Calculations on trigonal TaNbN (P31m) with r²SCAN yield an a of 5.297 Å and a c of 4.961 Å.